Formula & Space group & System & Theory & Remark & Result \\
\hline
Co2 Rh1 Ti1 & P4/mmm & Ti$_{\mathrm{Rh}}$[0], 32-atom supercell & PBEsol & - & electronic DOS in a window of about ±0.4 eV centered on the Fermi energy 1.225 states/eV per atom \\
LaYLu2O6 & Pmn21 & - & LDA & doubtful: it includes the strain energy of another functional's geometry & ΔH$_{mix}$ relative to LaLuO$_{3}$ (Pnma) and YLuO$_{3}$ (Pnma) 4.162 meV atom⁻¹ \\